Simulation summary

Within r²SCAN, Ru-site Sn in RuTi (space group Pm-3m) (remark: not checked against measurements) is found to have a solution energy (against bulk Sn and bulk Ru) of 2.11 eV. Interstitial Ar in Al8SbAs7 (space group F-43m) (an ordered alloy) was studied in DD-RSH-CAM (remark: a lower state may be missing; this method missed its lab check), where its only stable charge equals 0.00 e. Within r²SCAN ΔSCF on r²SCAN+rVV10 geometries, a C atom (in C12H10Co2O6; bonded to C, O and Co, and to Al of the surface; one of 2 alike) of reacted dicobalt hexacarbonyl tert-butylacetylene (rearranged) on Al(111) (clean surface) (θ = 0.91 nm⁻²) (remark: not checked against measurements; other products may be lower) is found to have a core-level C 1s binding-energy shift (relative to C bonded to O and Co in gaseous CCTBA, a mean over 6 such atoms, after adding the adsorbate-free surface's work function) of -4.20 eV, an initial-state part of the C 1s shift (relative to C bonded to O and Co in gaseous CCTBA, a mean over 6 such atoms, after adding the adsorbate-free surface's work function) of -1.43 eV and a final-state (screening) part of the C 1s shift (relative to C bonded to O and Co in gaseous CCTBA, a mean over 6 such atoms, after adding the adsorbate-free surface's work function) of -2.77 eV. Within HSE06, an interstitial P atom in Al7N8Sc (space group Cm) (atomically ordered alloy, each species in equilibrium with its pure elemental phase) (remark: a lower state may be missing; the guest may have taken a host atom's site; an unsure finite-size correction; not checked against measurements) is found to have a formation energy with Fermi level at valence band top (charge +5) of -4.17 eV. the aqueous conversion of [WO4]²⁻ to [WO3(C2H3NO2)(H2O)]²⁻ by uptake of one neutral C2H5NO2 molecule (ligand, in any protonation state: acetohydroxamate) was studied in PBE0-D3(BJ)/SMD//B3LYP-D4 with 12 explicit outer waters (remark: not checked against measurements, and ωB97M-V/SMD's mean absolute error on binding constants is 2.5 log units), where its log10 of the equilibrium constant at 25 °C equals -2.3. Within PBEsol on r²SCAN+rVV10 geometries, a substrate-free cubic CeO2 film (Fm-3m fluorite phase, (111) orientation, 6 cation layers) (1×2 in-plane supercell, bare slab, 2 Y replacing Ce plus 1 O vacancy in a 102 Å² cell, dopants in the topmost cation layer) (remark: the same calculation in r2SCAN+rVV10 missed its lab check) is found to have a segregation energy from the film's middle (negative if favorable) of -0.071 eV per Y. Within r²SCAN on HSE06 geometries, a pair made of La-site Y and O-site N in hexagonal lanthanum sesquioxide (space group P-3m1) (charge 0, spin 1/2, on the O site with 6 La at a mean 2.73 Å, about Cs symmetry, nucleus: La with 6 O at 2.36 to 2.72 Å and 1 N at 2.71 Å, 2.71 Å from the atom with the most spin, mean of 2 alike) (remark: the isotropic part lacks core polarization) is found to have an isotropic ¹³⁹La hyperfine coupling a of 28.9 MHz and an axial ¹³⁹La hyperfine coupling b (A∥ = a + 2b) of 15.7 MHz. one F atom replacing one O atom in a-InGaZnO4 cooled at a rate of 270 K ps⁻¹ (average over sites) was studied in r²SCAN (remark: a learned potential made the glass; not checked against measurements; a lower hop is often missed; one hop doesn't show how mobile it is), where its lowest single-hop barrier (charge +1, F moves to another place) equals 1.29 eV. Within r²SCAN on HSE06 geometries, a pair made of Si-site Hf and Si-site Al in α-quartz silicon(IV) oxide (space group P3_221) (charge 0, spin 1/2, about C1 symmetry, nucleus: Si with 4 O at 1.60 to 1.62 Å, 4.75 Å from the atom with the most spin) (remark: HSE06, which gave the structure, may spread the hole too far; the isotropic part lacks core polarization) is found to have an isotropic ²⁹Si hyperfine coupling a of 1.00 MHz and an axial ²⁹Si hyperfine coupling b (A∥ = a + 2b) of -0.12 MHz. A pair made of O-site N and Al-site Ca in α-aluminum(III) oxide (space group R-3c) (ground-state configuration in each charge state) was studied in r²SCAN (remark: the pair may not be bound; not checked against measurements), where its lowest principal value of the elastic dipole (positive if it expands the crystal) (charge -2, Fermi level at the valence band top) equals 10.0 eV, its middle principal value of the elastic dipole (positive if it expands the crystal) (charge -2, Fermi level at the valence band top) equals 35.8 eV and its highest principal value of the elastic dipole (positive if it expands the crystal) (charge -2, Fermi level at the valence band top) equals 36.7 eV. Reacted HfCp(NMe2)3 (split into C9H17FHfN2 (with F from the slab, with no bond to the surface) and C2H6N (on Si)) on Si(100)-(2×1), with one F on each dimer atom (coverage 0.85 per nm²) was studied in r²SCAN on r²SCAN+rVV10 geometries (remark: other products may be lower), where its shift of the vacuum level by the adsorbate (relative to the adsorbate-free surface) equals -1.32 eV. A C atom (bonded to 2 H, N and C; one of 4 alike) of intact adsorbed Hf(NEtMe)4 on bare C54-TiSi2(001) (coverage 0.64 per nm²) was studied in r²SCAN ΔSCF on r²SCAN+rVV10 geometries (remark: not checked against measurements; the thin slab distorts; the surface is metastable, as it has a lower form), where its initial-state part of the C 1s shift (relative to C bonded to 2 H, N and C in gaseous Hf(NEtMe)4, after adding the adsorbate-free surface's work function) equals 0.86 eV. Within DD-r²SCAN, Y-site Hf in C-type yttrium sesquioxide (at the Y site with 6 O neighbors (average distance 2.28 Å), spin moment 1 μB in the 0 charge state and 0 μB in the -1 charge state, with the -1 charge state in a metastable structure) is found to have a mass-weighted displacement ΔQ between the charge states (0/-1) of 2.16 amu^½ Å and a largest displacement of an atom between the charge states (0/-1) of 0.11 Å. The band of the antisymmetric Ru-N stretch of N bonded to C and three Ru (2 modes per cell) at the reacting site after the step NMe2* → NMe* + CH3* (earlier: NMe2 is adsorbed alone) on Ru(0001) (clean) (1.0 nm² per periodic cell) was studied in rev-vdW-DF2 (remark: the product may have lower forms), where its mean length of the stretching bonds equals 2.017 Å. Within r²SCAN, N on Se's site in 2H-WSe2 (space group P63/mmc) (2H polytype, at the measured lattice, charge 0, C3v symmetry, local vibrational mode: the 2nd highest of 3, 2-fold degenerate) is found to have a share of the mode's kinetic energy (on the defect's N) of 0.97. Zr-site Mn in baddeleyite (zirconium(IV) oxide) (total magnetic moment 4 μB for q = -1 and 5 μB for q = -2) was studied in HISS (remark: such values missed their lab check), where its emission width at 0 K (electron capture at charge -1) equals 0.70 eV. Within DD-RSH-CAM, Se-site Bi in MgSe2Zn (space group P-4m2) (ordered alloy) (remark: a further charge may be stable; this method missed its lab check) is found to have a highest stable charge of 3 e and a lowest stable charge of -1 e. An N atom (bonded to 3 Si at 1.85 to 1.87 Å and 1 Se at 1.93 Å; bonded to the added Se; 3.4 Å into the amorphous Si3N4 from the interface) at an N dangling bond (backed by two Si) with Se in place of the N (charge +2; 5.3 Å into the amorphous Si3N4 from the interface) in a stack of SiO2 over Si3N4 was studied in PBEsol ΔSCF on HSE06 geometries (remark: atoms' shifts narrowly missed their lab check; one small model of the interface), where its core-level N 1s binding-energy shift (relative to the mean line inside the amorphous Si3N4 without the defect) equals 2.17 eV, its initial-state part of the N 1s shift (relative to the mean line inside the amorphous Si3N4 without the defect) equals 2.83 eV and its final-state (screening) part of the N 1s shift (relative to the mean line inside the amorphous Si3N4 without the defect) equals -0.66 eV. Within PBEsol + Kubo-Greenwood, randomly placed F atoms on Si sites in TiSi (space group Pnma) (6.2 per 100 lattice sites, or 12% of the Si sites, atoms at rest, averaged over directions) (remark: may be somewhat high, as the method gives the perfect crystal a resistivity too; the host has few or slow carriers, so it may be off severalfold; many defects may have changed form on relaxing) is found to have a residual resistivity of 197 μΩ cm and a residual resistivity per defect concentration of 32 μΩ cm per % of sites. Within r²SCAN+rVV10, the reaction Ge-S + NH3 → Ge-NH2 + H-S of one molecule with one Ge-S bond in GeS2 with an amorphous structure (product of attack on a representative 2.22 Å Ge–S bond, attacked Ge initially coordinated by 4 S, leaving S by 2 Ge at 100° to that bond) (remark: a learned potential made the glass; other bonds change too) is found to have a distance from the attacked Ge to the leaving S of 4.01 Å, a distance from the attacked Ge to the molecule's N of 1.81 Å, a distance from the molecule's N to the transferred H of 3.44 Å and a distance from the leaving S to the transferred H of 1.35 Å. Within r²SCAN molecular dynamics, a recoil event initiated on the indium sublattice of As2GaIn (ZB with CuAu ordering, 4 As nearest neighbours, 144-atom cell, 0 K, PKA direction ~3° off [100], 56° off the nearest-neighbour bond, straight-line miss distance 1.9 Å at the As atom 4.5 Å ahead, single run at 18.8 eV) is found to have a kinetic energy of the struck atom (at 835.47 fs) of 0.05 eV. An N atom (bonded to 2 C and Zr, and to Si of the surface; one of 3 alike) of intact adsorbed Zr(NEtMe)4 on pristine β-Si3N4(0001) (θ = 0.67 nm⁻²) was studied in r²SCAN+rVV10 (remark: the surface is metastable, as it has a lower form; partly dissociated, with a bond stretched by over 18%), where its shortest bond length N-C equals 1.49 Å, its longest bond length N-C equals 1.50 Å, its bond length N-Zr equals 2.52 Å, its bond length N-Si (to the surface) equals 1.82 Å and its height above the adsorbate-free surface's top heavy atom equals 1.4 Å. Within r²SCAN, an interstitial H atom in zinc-blende ZnS (charge +1, C3v symmetry, local vibrational mode: the 2nd highest of 4 found about its light atoms, a bend or wag of H across its bond to S, 2-fold degenerate) is found to have a share of the mode's kinetic energy (on the defect's H) of 0.70, a share of the mode's kinetic energy (on an S 1.34 Å from the defect's H) of 0.12 and a share of the mode's kinetic energy (on a nearby Zn) of 0.04. Within harmonic transition-state theory on rev-vdW-DF2, the reaction MoH2(EtCp)2* → MoH2(EtCp)* + (EtCp)* on Mo(110) precovered with 9.1 O per nm² (slab cell with a surface area of 1.75 nm²) (remark: this method missed its lab check on clean surfaces' barriers; an adsorbate's ring lies on the surface, and has nearly left its metal; may be too fast, as any rise to the separated fragments isn't counted) is found to have a log10 of the forward rate constant in s⁻¹ (200 °C) of 9.6, a log10 of the forward rate constant in s⁻¹ (300 °C) of 10.1 and a log10 of the forward rate constant in s⁻¹ (400 °C) of 10.4. Within PBEsol, In grain-boundary diffusion in fcc Rh along the Σ5 (310)[001] symmetric tilt boundary (remark: the same calculation in r2SCAN missed its lab check) is found to have an energy of the substitutional In above the most stable state of In there of 0.00 eV, an energy of the pair of substitutional In and a vacancy on Rh sites above the most stable state of In there of 1.03 eV and an energy of the In interstitial or interstitialcy above the most stable state of In there of 1.02 eV. Within harmonic transition-state theory on RPBE//rev-vdW-DF2, the reaction ZrCpCl3* → ZrCl3* + (Cp)* on Si-terminated ZrSi2(021) (axes c < a < b) is found to have a log10 of the backward rate constant in s⁻¹ (300 °C, per site at unit coverages) of 1.7 and a log10 of the reaction probability per collision from the gas (300 °C) of -19.6. Within r²SCAN ΔSCF, a Ga atom (neighbours O at 1.84, 1.86 and 1.87 Å; H at 1.60 Å; nearest metal Zn at 3.01 Å; 1.6 Å from the defect) at an O vacancy holding one H (charge +1; as H on metal; the missing O was bonded to 2 Ga and 1 Zn; nearest metals Ga at 1.7 Å, Zn at 2.2 Å, Ga at 2.9 Å, Ga at 3.0 Å and Zn at 3.3 Å) in amorphous mixed oxide of indium, gallium and zinc in the atomic proportions 1:2:1 (remark: not checked against measurements; a learned potential made the glass; includes a lasting rearrangement of the glass; without the cell's charged background, about 0.2 eV higher per unit of positive charge) is found to have a core-level Ga 2p binding-energy shift (relative to its element's mean in the defect-free film) of 0.05 eV. A pair made of Al-site Sc and N-site S in w-aluminium nitride (charge 0, spin 1/2, about Cs symmetry, nucleus: Al with 4 N at 1.85 to 1.95 Å, 2.81 Å from the atom with the most spin) was studied in DD-PBE0 on HSE06 geometries, where its quadrupole coupling eQVzz/h of ²⁷Al equals 3.44 MHz and its net spin on the atom (in its Voronoi cell) equals 0.016 electrons. The recoil ejection of O from the surface of a-HfO2 (6.7 OH/nm²) (single recoil event of 12.65 eV, O knocked outward at 0° to the surface normal, starting 3.17 Å below the highest atom, 3 O-Hf bonds to the substrate, 1.19 nm² supercell at 0 K) was studied in r²SCAN molecular dynamics (remark: a learned potential made the glass), where its magnetic moment within the O's atomic spheres (at 43.98 fs) equals 1.06 μB, its magnetic moment within the O's atomic spheres (at 52.97 fs) equals 1.11 μB, its magnetic moment within the O's atomic spheres (at 61.97 fs) equals 1.17 μB, its magnetic moment within the O's atomic spheres (at 72.47 fs) equals 1.18 μB and its magnetic moment within the O's atomic spheres (at 82.97 fs) equals 1.18 μB. a single Na adatom on clean Ge(100)-p(2×2) with buckled dimers was studied in HSE06//r²SCAN+rVV10 (remark: the same calculation in r2SCAN+rVV10 missed its lab check on barriers; it lies within the top layers, so is no ordinary adatom; may depend on the cell and k-mesh), where its hopping diffusion barrier in the easiest direction equals 0.050 eV and its hopping diffusion barrier in the second easiest direction equals 0.202 eV. An O atom (neighbours Zn at 1.94 Å (which has 4 O), Zn at 1.99 Å (4 O), Zn at 2.06 Å (4 O), Zn at 2.07 Å (4 O); 3.94 Å from the defect) at an O vacancy (charge 0; the missing O was bonded to 4 Zn; nearest metals Zn at 1.2 Å, Zn at 1.5 Å, Zn at 2.6 Å, Zn at 3.0 Å and Zn at 3.0 Å) in indium zinc oxide (amorphous, 1 In per 3 Zn) (broadening of 1 eV, energy axis shifted so the ZnO peak matches experiment) was studied in r²SCAN with half a core hole (remark: such values missed their lab check; a learned potential made the glass; it may ionize in a larger cell; includes a lasting rearrangement of the glass), where its onset of the O K-edge absorption (where the cross-section reaches 0.25 Mb) equals 531.47 eV, its centroid of the O K-edge absorption (over 528 to 548 eV) equals 538.69 eV and its peak energy of the O K-edge absorption (the only peak) equals 536.6 eV. Within PBEsol on r²SCAN geometries, Ca on Ti's site in Ti2N (space group P42/mnm) (rich limits set by the pure elements or spontaneous vacancies, ignoring other compounds) (remark: not checked against measurements) is found to have a solution energy (Ti-rich, Ca from bulk Ca) of 3.04 eV and a solution energy (N-rich, Ca from bulk Ca) of 0.83 eV.